the dissociation of adsorbed CH₃CH₂CH₂CH₂ to adsorbed CH₃CH₂CH₂CH and H on Sc/Si-terminated ScSi(010) (unit cell with c < a < b) was studied in r2SCAN+rVV10//rev-vdW-DF2 (remark: the same calculation in rev-vdW-DF2 missed its lab check), where its forward activation barrier from the adsorbed reactant equals 1.81 eV. Within r2SCAN, a magnesium-for-gallium substitution paired with a silicon-for-gallium substitution (Mg_Ga–Si_Ga) in cubic GaAs (charge 0, Cs symmetry, local vibrational mode: the 2nd highest of 6) is found to have a vibrational frequency in the harmonic approximation of 374 1/cm, a harmonic vibrational frequency (64-site supercell, single k-point) of 372 1/cm and a harmonic frequency with the defect's ²⁸Si replaced by ³⁰Si of 364 1/cm. Within HISS, a missing nitrogen atom with 2 added hydrogen atoms near the GaN(0001)/Al₂O₃ interface (0.9 Å deep in GaN, interface 2, N-face (0001̄) GaN/Al₂O₃) (remark: one site in one model; the same calculation in HSE06 missed its lab check) is found to have a (+3/+1) charge transition level above the VBM of GaN of 2.77 eV and a (+1/-1) charge transition level above the VBM of GaN of 3.82 eV. Within ωB97M-V/SMD//B3LYP-D4, the first transition state for breaking the Si-N bond between Si(OH)₂F and NHSiH₃ (SiN cluster model) by HF together with H₃PO₄ in aqueous solution (3 further explicit waters, etchant at 1 mol/L, its parts already together, associative path; at this point: Si-O forms) is found to have a Si–N(leaving group) Wiberg bond index of 0.56, a charge of the central Si in Knizia's intrinsic atomic orbital scheme of 1.94 e, an IAO charge q(N) of the leaving atom of -0.94 e and a WBI(Si–O, forming) of 0.16. Within HSE06 ΔSCF on r2SCAN geometries, an In atom (with a share of the trapped electrons; neighbours O at 2.07, 2.13 and 2.13 Å; H at 2.34 Å; nearest metal In at 2.97 Å; 1.66 Å from the defect) at an O vacancy with one H 3.6 Å away (charge -1; as H on metal; the missing O was bonded to 3 In and 1 Zn; the metals nearest to the vacant site are In at 1.7 Å, In at 2.0 Å, In at 2.3 Å, In at 3.5 Å and In at 3.9 Å) in In-Ga-Zn oxide (amorphous, 10:1:1 metal atomic ratio) (remark: not checked against measurements; a learned potential made the glass; it may ionize in a larger cell; metals trap two of the electrons, and in HSE06 such forms are almost never as stable as charge +1; without the cell's charged background, about 0.2 eV higher per unit of positive charge) is found to have an In 3d core-level shift (CLS) from the mean In binding energy in the pristine film of -0.31 eV. An yttrium-for-germanium substitution paired with interstitial hydrogen (Y_Ge–Hᵢ) in alpha-quartz GeO₂ (#152) (charge 0, C1 symmetry, local vibrational mode: the highest of 4, mainly a stretch of O-H) was studied in HSE06 at r2SCAN's lattice, where its harmonic vibrational frequency (72-site supercell, single k-point) equals 3440 1/cm. Within ωB97M-V/SMD//B3LYP-D4, the wet-etch step in which NH₃ in water breaks the Si-O bond of the SiO₂ cluster model Si(OSiH₃)₃-OH (microsolvated by 3 extra waters, 1 mol/L etchant, associative route) (remark: this method missed its lab check) is found to have a Gibbs free energy barrier at 25 °C (largest rise from the reactants or any preceding minimum) of 134.6 kJ mol⁻¹, a log10 of the Eyring rate constant per bond (s⁻¹) at 25 °C and 1 M etchant of -10.8 and a log10 k_Eyring (second order, per bond, k in L mol⁻¹ s⁻¹, dilute limit, 25 °C) of -10.8. A Si atom (in CH5OSi; bonded to H, O and C, and to O of the surface) of the adsorbed product of the step O-SiHMe(OEt)* + H2O → O-SiHMe(OH)* + EtOH (earlier: SiHMe(OEt)2 binds at O-H and loses OEt as EtOH) on amorphous SiO₂ bearing 4.1 OH groups per square nanometer (surface coverage 0.69 nm⁻²) was studied in r2SCAN+rVV10 (remark: one small patch, and a learned potential made the glass; the surface is metastable, as it has a lower form; the product may have lower forms), where its Si–H bond length equals 1.48 angstrom, its Si–O bond length equals 1.66 angstrom, its Si–C bond length equals 1.83 angstrom, its r(Si_ads–O_surf) equals 1.64 angstrom and its z coordinate relative to the highest non-hydrogen atom of the slab without adsorbate equals 0.1 angstrom. Within HSE06, a silicon vacancy near the interface of HfO₂/SiO₂ on Si₀.₇₅Ge₀.₂₅(001) coherently strained to Si (3.1 Å inside Si₀.₇₅Ge₀.₂₅ from interface 1, the top Si₀.₇₅Ge₀.₂₅ (001) surface capped by SiO₂) (remark: one site in one model; a metastable level; the defect moves or rebonds away from this site; a nearby site is lower; a lower state of another sort isn't counted; this method missed its lab check) is found to have a (-1/-2) charge transition level above the VBM of Si₀.₇₅Ge₀.₂₅ of 0.34 eV. A tungsten-for-hafnium substitution paired with a native oxygen interstitial (W_Hf–Oᵢ) in HfZrO₄ (#7) (polar orthorhombic phase, Hf and Zr in alternate (001) planes, charge +1, spin 1/2, about C1 symmetry, nucleus: O with 2 Zr at 2.02 to 2.16 Å and 1 Hf at 2.09 Å, 2.48 Å from the atom with the most spin) was studied in r2SCAN on HSE06 geometries (remark: this charge is never the stable one), where its ¹⁷O quadrupole coupling constant equals 1.98 MHz and its ∫(ρ↑ − ρ↓) dV over the atom's Voronoi cell equals 0.028 electrons. Within RPBE, one W atom coadsorbed with 0.25 monolayer of O on Ru(0001) (remark: the same calculation in r2SCAN+rVV10 missed its lab check on metal adatoms; the adatom is metastable, as it's lower once it enters or rearranges the surface; the added element's arrangement is assumed) is found to have an E_ads (vs. isolated atom, negative = bound) of -7.521 eV. A Ga atom (bonded to 5 O; 2.43 Å from the defect) at interstitial H (charge +1; as a hydroxyl; nearest metals Ga at 2.4 Å, Ga at 2.4 Å, Ga at 2.4 Å, In at 2.8 Å and In at 2.9 Å) in amorphous indium gallium oxide with an atomic In:Ga ratio of 2:1 was studied in r2SCAN (remark: not checked against measurements; a learned potential made the glass; without the cell's charged background, about 0.2 eV higher per unit of positive charge; with the core hole its sign may differ), where its Ga 1s binding energy shift without final-state effects, relative to the Ga average in the defect-free film equals 0.28 eV and its ΔEB(Ga 1s, initial state) with respect to the same site in the defect-free cell equals 0.34 eV. The recoil ejection of Co from the surface of bare Co(0001) (kick along the outward normal to the Co atom, which has 9 Co-Co bonds to the surface and is outermost, 0.63 nm² cell at 0 K) was studied in r2SCAN (remark: this method missed its lab check on differences between elements' cohesive energies), where its energy cost of removing a neutral cobalt atom with all atomic positions fixed equals 5.96 eV. Al on Hf's site next to Ti on Hf's site in monoclinic HfO2 (P21/c) (charge 0, spin 1/2, about C1 symmetry, nucleus: O with 3 Hf at 2.02 to 2.16 Å, 2.97 Å from the atom with the most spin) was studied in HSE06 (remark: a lower, rearranged state exists), where its Fermi contact hyperfine coupling a_iso of ¹⁷O equals -3.06 MHz, its anisotropic ¹⁷O hyperfine coupling constant b (A∥ = a + 2b) equals -3.58 MHz, its ¹⁷O quadrupole coupling constant equals -0.87 MHz, its quadrupolar asymmetry parameter ηQ equals 0.50, its ∫(ρ↑ − ρ↓) dV over the atom's Voronoi cell equals 0.019 electrons and its site-projected net spin of s character (PAW sphere) equals 0.001 electrons. Within rev-vdW-DF2, the reaction Ir(cod)(Cp)* → Ir(cod)* + (Cp)* on Ir(211) precovered with 5.5 H per nm² (1.82 nm² cell, cod: 1,5-cyclooctadiene) (remark: this method missed its lab check on clean surfaces' barriers; a lower path may have been missed) is found to have a transition-state energy relative to the gas-phase reactant of -2.79 eV. Within ωB97X-D3(BJ), gas-phase Ir(EtCp)(CO)_2 + OH ⟶ Ir(cyclo[C(CH₂CH₂)CHCHCHCH])(CO)₂ + H₂O is found to have a reaction entropy change ΔS at 298 K and a pressure of 1 bar of 13.3 J/(mol K) and a ΔZPE_rxn of -6.2 kJ mol⁻¹. gaseous SnCl2(SMe2) (name: dichloro(dimethyl sulfide)tin) was studied in G0W0@ωB97X-D3(BJ)//ωB97X-D3(BJ), where its EB of occupied level 1 (numbered from the HOMO, degenerate levels grouped) equals 9.0 eV. Within B2GP-PLYP-D3(BJ)//ωB97X-D3(BJ), the gas-phase ion-pair formation e⁻ + Se(NHMe)(NEtMe) → Se(NEtMe)⁻ + NHMe⁺ (rearranged) + e⁻ (remark: not checked against measurements) is found to have a thermochemical threshold Eth(0 K) of 6.51 eV. A Ga atom (bonded to 4 O; 3.72 Å from the defect) at an O vacancy (charge +2; the missing O was bonded to 2 Ga and 1 Zn; nearest metals Ga at 2.0 Å, Ga at 2.4 Å, Zn at 2.7 Å, Ga at 3.5 Å and Ga at 3.7 Å) in amorphous gallium zinc oxide with an atomic Ga:Zn ratio of 1:1 was studied in LAK on r2SCAN geometries (remark: such values missed their lab check; a learned potential made the glass), where its ⁷¹Ga C_Q equals 13.3 MHz. Within HSE06-D3(BJ)//r2SCAN+rVV10, the reaction Sr* + F* + CF3COOH(g) → Sr(CF3COO)* + HF(g) at a top Sr atom (originally bonded to 7 F) on SrF₂ (111) (1.29 nm^2 surface supercell) (remark: not checked against measurements) is found to have a ΔE_uptake of the ligand of -0.19 eV. Within r2SCAN, decohesion at a (011̄2) layer of calcium atoms substituting for aluminum in rhombohedral Al₂O₃ (#167) (corundum-type structure, 2.05 Ca per nm² or 1 per 2 primitive cells of the plane, neutral cell, cut between atomic planes 1.35 Å apart, with O outermost on both sides, with Ca on the relaxed surface after cleaving) (remark: may depend on the slab's thickness; may be a surface state) is found to have an ionization energy from the highest occupied level of the Ca-containing surface of 4.96 eV. The band of the N-H stretch of hydrogen-bonded NH3 bonded to Ga (mixed with the N-H stretch of hydrogen-bonded NH2 bonded to Ga; the highest in wavenumber of 3 such; 3 modes per cell) on (0001) surface of GaN with three quarters of the outermost gallium atoms bonded to NH₂ and the remainder to NH₃ (supercell cross-section 1.0 nm²) was studied in PBEsol (remark: not checked against measurements; the slab has an unscreened polarization field), where its surface-normal component of the infrared intensity per cell equals 0.4 km/mol. An O atom (bonded to 1 In, 2 Ga and 1 Zn; 3.38 Å from the defect) at an O vacancy holding one H (charge -1; as H on metal; the missing O was bonded to 2 In, 1 Ga and 1 Zn; nearest metals Ga at 1.6 Å, In at 2.1 Å, In at 2.2 Å, Zn at 2.9 Å and Zn at 3.0 Å) in In-Ga-Zn oxide (amorphous, 3:2:1 metal atomic ratio) was studied in LAK on r2SCAN geometries (remark: such values missed their lab check; a learned potential made the glass; it may ionize in a larger cell; metals trap two of the electrons, and in HSE06 such forms are almost never as stable as charge +1; the sign means little, as η is near 1), where its ¹⁷O quadrupole coupling C_Q (eQV_zz/h) equals -1.24 MHz. Within DD-PBE0 on HSE06 geometries, a magnesium-for-silicon substitution paired with a vanadium-for-silicon substitution in 4H-SiC (4H polytype, charge +1, spin 1, on the hexagonal site of Si and the quasi-cubic site of Si, about Cs symmetry, nucleus: Si with 4 C at 1.85 to 1.88 Å, 1.85 Å from the atom with the most spin, mean of 2 alike) (remark: the isotropic part lacks core polarization) is found to have an isotropic ²⁹Si hyperfine parameter A_iso of 11.1 MHz and a ²⁹Si anisotropic HFCC A_aniso (A∥ = A_iso + 2A_aniso) of -0.46 MHz.